GGA-PBE predicts that HfZrGe2 in Pmmn has an average DOS within approximately ±0.2 eV of the Fermi level of 0.392 states/eV per atom.

GGA-PBEsol predicts that rutile iridium(IV) oxide(100) (11.2 Å thick) has an average DOS within approximately ±0.2 eV of the Fermi level of 0.792 states/eV per atom.

GGA-PBE gives Hf3Co2Ge3(001) in Cmcm, No. 63 (6.6 Å thick) an average DOS within approximately ±0.2 eV of the Fermi level of 0.975 states/eV per atom.

GGA-PBE gives the (11-20) surface of Co2GaAl2 in P3m1 (4.0 Å film) an average DOS within approximately ±0.2 eV of the Fermi level of 1.077 states/eV per atom.

GGA-PBEsol predicts that LaSn2(100) in Cmmm, No. 65 (9.1 Å thick) (remark: doubtful) has an average DOS within approximately ±0.2 eV of the Fermi level of 0.345 states/eV per atom.

GGA-PBEsol gives a (111)-cut slab of elemental chromium (thickness ~7 Å, Mn replacing the outermost Cr atoms) (remark: doubtful) an average DOS within approximately ±0.2 eV of the Fermi level of 0.895 states/eV per atom, a spin polarisation in the vicinity of the Fermi level of 9.45 % and a highest spin magnetic moment among all atomic sites of 2.843 μB.

GGA-PBEsol gives CoCu3(110) in P4/mmm, No. 123 (5.2 Å thick) (remark: doubtful) an average DOS within approximately ±0.2 eV of the Fermi level of 0.735 states/eV per atom.

GGA-PBE gives L12 Fe3Pd(111) in Pm-3m, No. 221 (8.6 Å thick) an average DOS within approximately ±0.2 eV of the Fermi level of 1.235 states/eV per atom and a spin polarisation in the vicinity of the Fermi level of -74.78 %.

RPBE predicts that a (110) film of CoSi2 (about 11 Å thick, with Cu for the outermost Si) has an average DOS within approximately ±0.2 eV of the Fermi level of 0.562 states/eV per atom, a spin polarisation in the vicinity of the Fermi level of -2.50 % and a highest spin magnetic moment among all atomic sites of 0.360 μB.

GGA-PBE predicts that Cs2Rb(010) in Fmmm, No. 69 (15.1 Å thick) (remark: doubtful) has an average DOS within approximately ±0.2 eV of the Fermi level of 1.059 states/eV per atom.

GGA-PBE predicts that dinickel boride(101) in I4/mcm, No. 140 (6.5 Å thick) has an average DOS within approximately ±0.2 eV of the Fermi level of 0.678 states/eV per atom.

GGA-PBEsol gives TaOs2Al(110) in Fm-3m, No. 225 (6.5 Å thick) an average DOS within approximately ±0.2 eV of the Fermi level of 0.823 states/eV per atom.